According to r2SCAN+U, CoF6Tl3 in C2/m has a calculated min. direct gap of 1.95 eV. According to DFT-PBE, ClLu3O4 in Cmcm has a calculated min. direct gap of 3.51 eV. According to r2SCANh, brookite O2Ti has a calculated min. direct gap of 3.61 eV, a theoretical density of 4.16 g/cc and a signed distance to the hull of all other phases (positive above) of 6 meV/atom. In experiments on it, the band gap is 3.2 eV (brookite, approximate) and the density is 4.119 g/cm³ (brookite, X-ray density). According to r2SCAN+U, F4FeLi in P2_12_12 has a calculated min. direct gap of 3.90 eV.